First-principles data

- gaseous MgCp(OiPr): PBE0-D3(BJ) shortest Mg-C distance (centre to ligand) 2.300 Å, longest Mg-C distance (centre to ligand) 2.305 Å, Mg-O distance (centre to ligand) 1.770 Å, intrinsic atomic orbital charge on the central Mg 1.76 e, Bader charge on the central Mg 1.73 e
- Al[MeC(NiPr)2]Cl2 adsorbed on AlNi-terminated NiAl(110), iPr-amd: N,N'-diisopropylacetamidinate: rev-vdW-DF2 (remark: this method missed its lab check) adsorption energy (negative if bound) -1.19 eV, formation energy (against Al(s), CH4(g), NH3(g), HCl(g) and H2(g)) 1.83 eV
- O* on clean α-MoO3(010), coverage 0.77 per nm²: r2SCAN+rVV10 deformation energy of the surface 1.37 eV, interaction energy of the deformed adsorbate and surface -3.45 eV, nonlocal dispersion term of the adsorption energy -0.11 eV, zero-point energy change on adsorption 0.09 eV, highest harmonic wavenumber of the adsorbate 993 cm-1
- magnesium- and silicon-codoped wurtzite AlN, with 16.7% and 16.7% of cation sites occupied, respectively, stress-free, one quasi-random Al32Mg8Si8N48 cell: DFT-PBEsol (remark: the same calculation in HSE06 missed its lab check) calculated band gap (counting any defect levels) 2.83 eV
- monoclinic HfO2 (P21/c), interstitial N, net spin 1 μB at charge 0 and 0 μB at charge -1: DD-r2SCAN (remark: such values missed their lab check) vertical emission energy if radiative (electron capture at charge 0) 1.65 eV, vertical photoionization energy (electron release from charge -1) 5.13 eV
- one H atom captured in an O vacancy in a-InGaZnO_x (In:Ga:Zn = 3:1:2), mean over sites: HISS (remark: a learned potential made the glass; not checked against measurements) reaction energy per H of filling the vacancy from H2 gas (negative if favourable) (charge 0 when empty and +1 when filled, Fermi level at the conduction band minimum) -0.41 eV, reaction energy per H of filling the vacancy from H2 gas (negative if favourable) (charge +2 when empty and +1 when filled, Fermi level at the conduction band minimum) -0.55 eV
- O atom loss from gaseous BrO2 to form BrO: ωB97M-V//ωB97X-D3(BJ) (remark: not checked against measurements) bond dissociation energy at 0 K 1.90 eV
- beta-Si3N4 (P63/m), B on Si's site next to C on N's site, charge -1, spin 1/2, on the N site with 3 Si at a mean 1.73 Å, about Cs symmetry, nucleus: Si with 3 N at 1.74 to 1.76 Å and 1 C at 1.82 Å, 1.82 Å from the atom with the most spin, mean of 2 alike: DFT-HSE06 (remark: the isotropic part lacks core polarization) isotropic ²⁹Si hyperfine coupling a 43.0 MHz, axial ²⁹Si hyperfine coupling b (A∥ = a + 2b) -2.07 MHz
- clean Si(001)-2×1 with a single P atom immediately beneath the site, reaction SiH4(g) → SiH3* + H* (dissociative adsorption) at the two atoms of one dimer (bare Si and bare Si), 2.36 nm² cell: transition-state theory on r2SCAN+rVV10 (remark: this method missed its lab check on barriers) log10 of the rate of crossing the barrier in s⁻¹ (from the gas at 1 Torr, per free site, 400 °C) 3.2, log10 of the rate of crossing the barrier in s⁻¹ (from the gas at 1 Torr, per free site, 600 °C) 3.2, log10 of the rate of crossing the barrier in s⁻¹ (from the gas at 1 Torr, per free site, 800 °C) 3.2, log10 of the rate of crossing the barrier in s⁻¹ (from the gas at 1 Torr, per free site, 1000 °C) 3.2, log10 of the rate constant of crossing the barrier in s⁻¹ (from the adsorbed state, 400 °C) 10.2, log10 of the rate constant of crossing the barrier in s⁻¹ (from the adsorbed state, 600 °C) 10.6
- ZnMe2 adsorbed on bare TiN(100), coverage 0.86 per nm², intact: rev-vdW-DF2 (remark: the same calculation in r2SCAN+rVV10 missed its lab check) adsorption energy (negative if bound) -0.74 eV
- diamond cubic silicon (Fd-3m), iron interstitial adjacent to substitutional zinc (Fe_i–Zn_Si), charge 0, spin 2, about Cs symmetry, nucleus: Si with 3 Si at 2.34 to 2.35 Å, 1 Zn at 2.43 Å and 1 Fe at 2.74 Å, 2.74 Å from the atom with the most spin: DFT-HSE06 (remark: the isotropic part lacks core polarization) isotropic ²⁹Si hyperfine coupling a -14.1 MHz, axial ²⁹Si hyperfine coupling b (A∥ = a + 2b) -1.41 MHz
- Cu at the Σ7 (321)[-111] symmetric tilt grain boundary in fcc Ir, one solute atom per 0.83 nm²: DFT-r2SCAN (remark: only its sign was checked against measurements) Rice-Wang change in the work of separation per solute atom (negative if embrittling) (solute at its most stable site on either fracture surface) -1.05 eV, change in the work of separation per area (solute at its most stable site on either fracture surface) -0.20 J/m²
- gaseous TiF4(NMe3), name: tetrafluoro(trimethylamine)titanium: ωB97M-V without VV10//ωB97X-D3(BJ) dipole moment 5.35 D
- bare Cu(111) versus methylated amorphous SiO2 (SiOCH model) with 2.8 Si-CH3 per nm² and 1.4 OH per nm², initial uptake of RuO4 after the inhibitor 2,2,6,6-tetramethyl-3,5-heptanedione (enol) (100 Pa; a full layer wherever it stays), precursor at 10 Pa: transition-state theory on r2SCAN+rVV10 (no better than guessing on published processes) (remark: this method missed its lab check on sticking probabilities; first steps on ideal surfaces, not a film's selectivity; one patch of a glass that a learned potential made; the slab may have a lower form; this approach missed its lab check on selectivity; uptake on Cu(111) may be too high; uptake on SiOCH may be too low) log10 of the uptake rate on Cu(111) over that on SiOCH (150 °C) 13.2, log10 of the uptake rate on Cu(111) over that on SiOCH (250 °C) 11.5, log10 of the uptake rate on Cu(111) over that on SiOCH (350 °C) 10.2
- single Ir adatom on free-standing pristine graphene under 2% biaxial tensile strain, where it lands: r2SCAN+rVV10 Bader charge of Ir 0.12 e, Hirshfeld moment of Ir 1.02 μB, net spin moment 1 μB, shortest Ir-C distance 2.06 Å
- reaction of [Ta(O2)2(OH)2(H2O)]⁻ with H2O2 in water to give [Ta(O2)3(H2O)2]⁻ and H2O, ligand, in any protonation state: peroxide: ωB97M-V/SMD//B3LYP-D4 with 12 explicit outer waters plus a DLPNO-CCSD(T) correction found without them (remark: not checked against measurements, and ωB97M-V/SMD's mean absolute error on binding constants is 1.8 log units) log10 of the equilibrium constant at 25 °C 5.6